Computed values

When gaseous IrCl3 (10 Pa in N₂ diluent (100 Pa)) is calculated with unimolecular rate theory on PBE0-D3(BJ) (remark: the same calculation in ωB97M-V missed its lab check on main-group rates; the vapour is mostly oligomers, which may decompose faster; faster routes may be missing; spin-orbit coupling is treated only roughly), the log10(k_max / s⁻¹) for total one-step unimolecular decomposition via monomers at 100 °C, with k_max an upper bound is -29.1, the log10(k_max / s⁻¹) for total one-step unimolecular decomposition via monomers at 200 °C, with k_max an upper bound is -18.9, the log10(k_max / s⁻¹) for total one-step unimolecular decomposition via monomers at 300 °C, with k_max an upper bound is -12.3, the log10(k_max / s⁻¹) for total one-step unimolecular decomposition via monomers at 400 °C, with k_max an upper bound is -7.8 and the temperature at which an upper bound on the total one-step unimolecular decomposition rate by way of monomers reaches 0.01 s⁻¹ is 660 °C.